At the binary-encounter-Bethe (BEB) theory on Hartree-Fock orbitals with an ωB97M-V threshold level, gaseous ClO3 (name: chlorine trioxide) (remark: not checked against measurements) shows a total EI cross section (15 eV) of 0.111 Å², a total EI cross section (20 eV) of 0.834 Å², a total EI cross section (30 eV) of 2.59 Å², a total EI cross section (50 eV) of 4.61 Å², a total EI cross section (70 eV) of 5.46 Å² and a total EI cross section (100 eV) of 5.80 Å².
At the binary-encounter-Bethe (BEB) theory on Hartree-Fock orbitals with an ωB97M-V threshold level, gaseous TiF4(NCMe) (name: (acetonitrile)tetrafluorotitanium) (remark: not checked against measurements; Hartree-Fock's electronic state may differ from DFT's) shows a total EI cross section (15 eV) of 0.205 Å², a total EI cross section (20 eV) of 1.52 Å², a total EI cross section (30 eV) of 5.32 Å², a total EI cross section (50 eV) of 9.35 Å², a total EI cross section (70 eV) of 11.0 Å² and a total EI cross section (100 eV) of 11.7 Å².
According to binary-encounter-Bethe (BEB) theory on Hartree-Fock orbitals with an ωB97M-V threshold, gaseous TaF5(CO) (name: carbonylpentafluorotantalum) (remark: not checked against measurements; its ionization threshold is unsure; Hartree-Fock's electronic state may differ from DFT's) has a total EI cross section (15 eV) of 0.0366 Å², a total EI cross section (20 eV) of 0.645 Å², a total EI cross section (30 eV) of 3.75 Å², a total EI cross section (50 eV) of 7.37 Å², a total EI cross section (70 eV) of 9.07 Å² and a total EI cross section (100 eV) of 10.0 Å².
At the binary-encounter-Bethe (BEB) theory on Hartree-Fock orbitals with an ωB97M-V threshold level, gaseous RuOF4 (name: tetrafluorooxoruthenium) (remark: not checked against measurements; its ionization threshold is unsure; Hartree-Fock's electronic state may differ from DFT's) shows a total EI cross section (15 eV) of 0.101 Å², a total EI cross section (20 eV) of 0.627 Å², a total EI cross section (30 eV) of 3.06 Å², a total EI cross section (50 eV) of 6.04 Å², a total EI cross section (70 eV) of 7.41 Å² and a total EI cross section (100 eV) of 8.19 Å².
At the binary-encounter-Bethe (BEB) theory on Hartree-Fock orbitals with an ωB97M-V threshold level, gaseous BHFCl (name: chlorofluoroborane) (remark: not checked against measurements) shows a total EI cross section (15 eV) of 0.378 Å², a total EI cross section (20 eV) of 1.46 Å², a total EI cross section (30 eV) of 3.38 Å², a total EI cross section (50 eV) of 5.15 Å², a total EI cross section (70 eV) of 5.66 Å² and a total EI cross section (100 eV) of 5.66 Å².
At the binary-encounter-Bethe (BEB) theory on Hartree-Fock orbitals with an ωB97M-V threshold level, gaseous CrO2Cl2 (name: dichlorodioxochromium) (remark: not checked against measurements; its ionization threshold is unsure; Hartree-Fock's electronic state may differ from DFT's) shows a total EI cross section (15 eV) of 0.522 Å², a total EI cross section (20 eV) of 2.64 Å², a total EI cross section (30 eV) of 6.10 Å², a total EI cross section (50 eV) of 9.34 Å², a total EI cross section (70 eV) of 10.3 Å² and a total EI cross section (100 eV) of 10.4 Å².
At the binary-encounter-Bethe (BEB) theory on Hartree-Fock orbitals with an ωB97M-V threshold level, gaseous HfF4(CO) (name: carbonyltetrafluorohafnium) (remark: not checked against measurements; its ionization threshold is unsure; Hartree-Fock's electronic state may differ from DFT's) shows a total EI cross section (15 eV) of 0.0296 Å², a total EI cross section (20 eV) of 0.729 Å², a total EI cross section (30 eV) of 3.57 Å², a total EI cross section (50 eV) of 6.76 Å², a total EI cross section (70 eV) of 8.27 Å² and a total EI cross section (100 eV) of 9.06 Å².
At the binary-encounter-Bethe (BEB) theory on Hartree-Fock orbitals with an ωB97M-V threshold level, gaseous CH3F (name: fluoromethane) (remark: not checked against measurements) shows a total EI cross section (15 eV) of 0.201 Å², a total EI cross section (20 eV) of 0.776 Å², a total EI cross section (30 eV) of 2.03 Å², a total EI cross section (50 eV) of 3.33 Å², a total EI cross section (70 eV) of 3.80 Å² and a total EI cross section (100 eV) of 3.93 Å².
At the binary-encounter-Bethe (BEB) theory on Hartree-Fock orbitals with an ωB97M-V threshold level, gaseous ZnF2 (name: zinc difluoride) (remark: not checked against measurements) shows a total EI cross section (15 eV) of 0.0779 Å², a total EI cross section (20 eV) of 0.707 Å², a total EI cross section (30 eV) of 2.04 Å², a total EI cross section (50 eV) of 3.59 Å², a total EI cross section (70 eV) of 4.31 Å² and a total EI cross section (100 eV) of 4.71 Å².
At the binary-encounter-Bethe (BEB) theory on Hartree-Fock orbitals with an ωB97M-V threshold level, gaseous SiMeF3 (name: trifluoro(methyl)silane) (remark: not checked against measurements) shows a total EI cross section (15 eV) of 0.120 Å², a total EI cross section (20 eV) of 0.940 Å², a total EI cross section (30 eV) of 3.39 Å², a total EI cross section (50 eV) of 6.02 Å², a total EI cross section (70 eV) of 7.05 Å² and a total EI cross section (100 eV) of 7.43 Å².
According to binary-encounter-Bethe (BEB) theory on Hartree-Fock orbitals with an ωB97M-V threshold, gaseous BF(OH)2 (name: fluorodihydroxyborane) (remark: not checked against measurements) has a total EI cross section (15 eV) of 0.117 Å², a total EI cross section (20 eV) of 0.791 Å², a total EI cross section (30 eV) of 2.57 Å², a total EI cross section (50 eV) of 4.52 Å², a total EI cross section (70 eV) of 5.32 Å² and a total EI cross section (100 eV) of 5.65 Å².
According to binary-encounter-Bethe (BEB) theory on Hartree-Fock orbitals with an ωB97M-V threshold, gaseous 2-C5F8 (name: octafluoro-2-pentyne) (remark: not checked against measurements) has a total EI cross section (15 eV) of 0.410 Å², a total EI cross section (20 eV) of 1.37 Å², a total EI cross section (30 eV) of 5.16 Å², a total EI cross section (50 eV) of 10.2 Å², a total EI cross section (70 eV) of 12.5 Å² and a total EI cross section (100 eV) of 13.7 Å².